Simulation summary

r²SCAN+rVV10 gives a neutral Al atom on Si's site in H-covered (11-20) surface of 4H-SiC (1.07 nm² supercell) a Bader charge of the Al atom (in the top atomic layer) of 2.36 e, a Bader charge of the Al atom (in the second atomic layer) of 2.39 e, a Bader charge of the Al atom (in the third atomic layer) of 2.40 e, a Bader charge of the Al atom (in the fourth atomic layer) of 2.40 e, a Bader charge of the Al atom (in the fifth atomic layer) of 2.40 e and a Bader charge of the Al atom (in the top atomic layer, without that site's H) of 2.32 e. r²SCAN+rVV10 gives a top Al atom (originally bonded to 3 O) carrying 1 SCH3 (the surface has 1 H on its O atoms) on bare (0001) surface of α-Al2O3 (1.37 nm² supercell) a Bader charge of the Al atom of 2.53 e, a total Bader charge of the ligands of -0.81 e, an outward displacement of the Al atom of 0.57 Å, a length of the Al atom's shortest bond to the surface of 1.73 Å and a number of the Al atom's remaining bonds to the surface of 3. r²SCAN+rVV10 predicts that a top Al atom (originally bonded to 5 F) carrying 1 NMe2 (the surface has 1 F fewer) on glassy AlF3 (1.39 nm² supercell) (remark: one site of one small amorphous model) has a Bader charge of the Al atom of 2.61 e, a total Bader charge of the ligands of -0.76 e, an outward displacement of the Al atom of 0.06 Å, a length of the Al atom's shortest bond to the surface of 1.80 Å and a number of the Al atom's remaining bonds to the surface of 3. r²SCAN predicts that interstitial Al in Ta3N5 (space group Cmcm) has a Bader charge of the Al atom (defect charge +3) of 2.49 e. r²SCAN predicts that interstitial Al in zinc-blende GaAs (space group F-43m) (remark: the guest may have taken a host atom's site) has a Bader charge of the Al atom (defect charge +1) of 2.09 e. LAK gives substitutional Al on the N site in the TiN(111)/orthorhombic Hf0.5Zr0.5O2/TiN(111) stack with 5.6 extra O atoms per nm² (site in the electrode's interface layer (interface 1), CN(Ti) = 6, 6.3×10¹³ cm⁻²) (remark: one site in one model; the defect moves or rebonds away from this site) a Bader charge of the Al atom of 1.53 e. GGA-PBEsol predicts that Al on Mo's site in a stack of monoclinic HfO2(010) between Mo(110) electrodes with 5.6 more O per nm² (electrode surface layer at interface 1, local coordination 9×Mo + 2×O, areal concentration 9.4×10¹³ cm⁻²) (remark: one site in one model) has a Bader charge of the Al atom of 1.62 e. GGA-PBEsol predicts that Al on Ti's site in a stack of amorphous HfO2 between TiN(001) electrodes (in the electrode's outer plane at interface 1, at a site bonded to 5 N + 1 O, 8.6×10¹³ per cm²) (remark: one site in one model) has a Bader charge of the Al atom of 2.48 e. r²SCAN predicts that Hf-site Al in hafnium zirconate (space group P2_1, No. 4) (alloy with an ordered atomic arrangement) has a Bader charge of the Al atom (defect charge +1) of 2.60 e and a Bader charge of the Al atom (defect charge -1) of 2.59 e. r²SCAN predicts that Zr-site Al in baddeleyite (zirconium oxide) has a Bader charge of the Al atom (defect charge +1) of 2.60 e and a Bader charge of the Al atom (defect charge -1) of 2.59 e. LAK gives Al on Ti's site in a stack of monoclinic ZrO2(010) between TiN(001) electrodes (in the electrode's outer plane at interface 1, at a site bonded to 5 N + 1 O, 9.2×10¹³ per cm²) (remark: one site in one model) a Bader charge of the Al atom of 2.56 e. r²SCAN gives Al on Zn's site in zinc-blende ZnSe (space group F-43m) a Bader charge of the Al atom (defect charge +1) of 2.25 e. r²SCAN predicts that interstitial Al in ferroelectric LiNbO3 (space group R3c) (remark: the guest may have taken a host atom's site) has a Bader charge of the Al atom (defect charge +3) of 2.60 e. r²SCAN gives Zn-site Al in ordered inverse spinel dizinc stannate (space group P4_122, No. 91) (Wyckoff 4a site, 6-fold coordinated by O, mean neighbour distance 2.13 Å) a Bader charge of the Al atom (defect charge +1) of 2.59 e.